Computed values

Ca₅MnO₆ (C2/m, No. 12), 300 K by r2SCAN+U => lattice thermal conductivity κ_L 5.4 W/m·K, isotopically pure lattice thermal conductivity 5.4 W/m·K, lattice thermal conductivity κ_L for 100 nm grains 4.1 W/m·K, lattice contribution to the thermal diffusivity 2.0 mm²/s, volumetric heat capacity at constant volume 2.63 MJ/(m³ K), heat-capacity-weighted anharmonic linewidth-to-frequency ratio in percent 4.0
Cr₂O₄Si (Fddd, No. 70), 300 K by r2SCAN+U => lattice thermal conductivity κ_L 14 W/m·K, isotopically pure lattice thermal conductivity 14 W/m·K, lattice thermal conductivity κ_L for 100 nm grains 8.6 W/m·K, lattice contribution to the thermal diffusivity 5.3 mm²/s, volumetric heat capacity at constant volume 2.65 MJ/(m³ K), heat-capacity-weighted anharmonic linewidth-to-frequency ratio in percent 1.4
Ba₂N₈Si₅ (Pmn2₁, No. 31), 600 K by DFT-r2SCAN => lattice thermal conductivity κ_L 5.1 W/m·K, isotopically pure lattice thermal conductivity 5.2 W/m·K, lattice thermal conductivity κ_L for 100 nm grains 3.7 W/m·K, lattice contribution to the thermal diffusivity 1.8 mm²/s, volumetric heat capacity at constant volume 2.82 MJ/(m³ K), heat-capacity-weighted anharmonic linewidth-to-frequency ratio in percent 1.5
LiN₈NdP₄ (Pnma, No. 62), 600 K by DFT-r2SCAN => lattice thermal conductivity κ_L 4.8 W/m·K, isotopically pure lattice thermal conductivity 4.9 W/m·K, lattice thermal conductivity κ_L for 100 nm grains 3.5 W/m·K, lattice contribution to the thermal diffusivity 1.6 mm²/s, volumetric heat capacity at constant volume 3.06 MJ/(m³ K), heat-capacity-weighted anharmonic linewidth-to-frequency ratio in percent 1.7
wurtzstannite Cu₂GeHgS₄, 300 K by DFT-r2SCAN => κ_ph ∥ a 2.1 W/m·K, LTC along the b-axis 1.5 W/m·K, lattice part of the thermal conductivity along c 1.6 W/m·K
MgZnTe2 (Pna21), at 300 K by r2SCAN+rVV10 => lattice thermal conductivity κ_L 9.7 W/m·K, isotopically pure lattice thermal conductivity 10 W/m·K, lattice thermal conductivity κ_L for 100 nm grains 3.6 W/m·K, lattice contribution to the thermal diffusivity 7.6 mm²/s, volumetric heat capacity at constant volume 1.28 MJ/(m³ K), heat-capacity-weighted anharmonic linewidth-to-frequency ratio in percent 1.0
MgBe2N2 (P-3m1), at 300 K by DFT-r2SCAN => lattice thermal conductivity κ_L 41 W/m·K, isotopically pure lattice thermal conductivity 43 W/m·K, lattice thermal conductivity κ_L for 100 nm grains 26 W/m·K, lattice contribution to the thermal diffusivity 13 mm²/s, volumetric heat capacity at constant volume 3.13 MJ/(m³ K), heat-capacity-weighted anharmonic linewidth-to-frequency ratio in percent 0.71
CdGaSbTe (R3m, No. 160), 300 K by r2SCAN+rVV10 => κ_ph ∥ a 7.4 W/m·K, LTC along the b-axis 7.4 W/m·K, lattice part of the thermal conductivity along c 5.9 W/m·K
F₄OV₂ (C2/c, No. 15), 300 K by r2SCAN+U => κ_ph ∥ a 7.7 W/m·K, LTC along the b-axis 7.7 W/m·K, lattice part of the thermal conductivity along c 10 W/m·K
Ag₂F₅ (P1̄, No. 2), 300 K by DFT-r2SCAN => κ_ph ∥ a 0.89 W/m·K, LTC along the b-axis 1.2 W/m·K, lattice part of the thermal conductivity along c 1.3 W/m·K
Al₃Mo (C2/m, No. 12), 300 K by DFT-r2SCAN (remark: metallic, and in good metals electrons carry most of the heat; the lattice part leaves out scattering by electrons, so may be too high) => lattice thermal conductivity κ_L 11 W/m·K, isotopically pure lattice thermal conductivity 12 W/m·K, lattice thermal conductivity κ_L for 100 nm grains 7.7 W/m·K, lattice contribution to the thermal diffusivity 4.8 mm²/s, volumetric heat capacity at constant volume 2.39 MJ/(m³ K), heat-capacity-weighted anharmonic linewidth-to-frequency ratio in percent 0.67
CdCl2-type Br₂Cd, 300 K by r2SCAN+rVV10 => lattice thermal conductivity κ_L 1.9 W/m·K, isotopically pure lattice thermal conductivity 1.9 W/m·K, lattice thermal conductivity κ_L for 100 nm grains 1.5 W/m·K, lattice contribution to the thermal diffusivity 1.4 mm²/s, volumetric heat capacity at constant volume 1.41 MJ/(m³ K), heat-capacity-weighted anharmonic linewidth-to-frequency ratio in percent 4.3
Si₄Ti₅ (P4₁2₁2, No. 92), 300 K by DFT-r2SCAN (remark: metallic, and in good metals electrons carry most of the heat; the lattice part leaves out scattering by electrons, so may be too high) => κ_ph ∥ a 9.8 W/m·K, LTC along the b-axis 9.8 W/m·K, lattice part of the thermal conductivity along c 7.4 W/m·K
Ba₂Br₂FH (P4̄m2, No. 115), 300 K by r2SCAN+rVV10 => κ_ph ∥ a 3.7 W/m·K, LTC along the b-axis 3.7 W/m·K, lattice part of the thermal conductivity along c 2.5 W/m·K
BaO₈S₂V (R3̄, No. 148), 600 K by r2SCAN+U => lattice thermal conductivity κ_L 1.6 W/m·K, isotopically pure lattice thermal conductivity 1.6 W/m·K, lattice thermal conductivity κ_L for 100 nm grains 1.4 W/m·K, lattice contribution to the thermal diffusivity 0.59 mm²/s, volumetric heat capacity at constant volume 2.75 MJ/(m³ K), heat-capacity-weighted anharmonic linewidth-to-frequency ratio in percent 5.1
CaIn2Se4 (Cccm), at 600 K by r2SCAN+rVV10 => κ_ph ∥ a 1.0 W/m·K, LTC along the b-axis 0.52 W/m·K, lattice part of the thermal conductivity along c 0.50 W/m·K
o-BFe₃, 600 K by DFT-r2SCAN (remark: metallic, and in good metals electrons carry most of the heat; by PBEsol, their part is 7.5 W/(m K) at 300 K; the lattice part leaves out scattering by electrons, so may be too high) => lattice thermal conductivity κ_L 5.5 W/m·K, isotopically pure lattice thermal conductivity 5.6 W/m·K, lattice thermal conductivity κ_L for 100 nm grains 4.4 W/m·K, lattice contribution to the thermal diffusivity 1.4 mm²/s, volumetric heat capacity at constant volume 3.96 MJ/(m³ K), heat-capacity-weighted anharmonic linewidth-to-frequency ratio in percent 1.7
F₆PtRh (P1̄, No. 2), 300 K by DFT-r2SCAN => κ_ph ∥ a 11 W/m·K, LTC along the b-axis 9.3 W/m·K, lattice part of the thermal conductivity along c 14 W/m·K
As₃Ge₂Mg₂P (C2, No. 5), 300 K by DFT-r2SCAN => lattice thermal conductivity κ_L 14 W/m·K, isotopically pure lattice thermal conductivity 15 W/m·K, lattice thermal conductivity κ_L for 100 nm grains 6.0 W/m·K, lattice contribution to the thermal diffusivity 9.1 mm²/s, volumetric heat capacity at constant volume 1.57 MJ/(m³ K), heat-capacity-weighted anharmonic linewidth-to-frequency ratio in percent 0.75
K4Na2TeO6 (P21/c), at 300 K by DFT-r2SCAN => lattice thermal conductivity κ_L 1.4 W/m·K, isotopically pure lattice thermal conductivity 1.4 W/m·K, lattice thermal conductivity κ_L for 100 nm grains 1.3 W/m·K, lattice contribution to the thermal diffusivity 0.64 mm²/s, volumetric heat capacity at constant volume 2.27 MJ/(m³ K), heat-capacity-weighted anharmonic linewidth-to-frequency ratio in percent 4.2
CrO₈P₂ (C2/c, No. 15), 300 K by DFT-r2SCAN => lattice thermal conductivity κ_L 6.2 W/m·K, isotopically pure lattice thermal conductivity 6.2 W/m·K, lattice thermal conductivity κ_L for 100 nm grains 4.9 W/m·K, lattice contribution to the thermal diffusivity 3.0 mm²/s, volumetric heat capacity at constant volume 2.05 MJ/(m³ K), heat-capacity-weighted anharmonic linewidth-to-frequency ratio in percent 1.5
Al₂BaS₄ (P4/nbm, No. 125), 600 K by r2SCAN+rVV10 => lattice thermal conductivity κ_L 2.8 W/m·K, isotopically pure lattice thermal conductivity 2.8 W/m·K, lattice thermal conductivity κ_L for 100 nm grains 2.3 W/m·K, lattice contribution to the thermal diffusivity 1.8 mm²/s, volumetric heat capacity at constant volume 1.58 MJ/(m³ K), heat-capacity-weighted anharmonic linewidth-to-frequency ratio in percent 3.2
F₈HfV₂ (C2/m, No. 12), 600 K by r2SCAN+U => lattice thermal conductivity κ_L 2.5 W/m·K, isotopically pure lattice thermal conductivity 2.5 W/m·K, lattice thermal conductivity κ_L for 100 nm grains 2.2 W/m·K, lattice contribution to the thermal diffusivity 0.84 mm²/s, volumetric heat capacity at constant volume 2.99 MJ/(m³ K), heat-capacity-weighted anharmonic linewidth-to-frequency ratio in percent 6.8
F₈Mg₂Pd (C2/m, No. 12), 300 K by DFT-r2SCAN => κ_ph ∥ a 5.3 W/m·K, LTC along the b-axis 7.5 W/m·K, lattice part of the thermal conductivity along c 5.7 W/m·K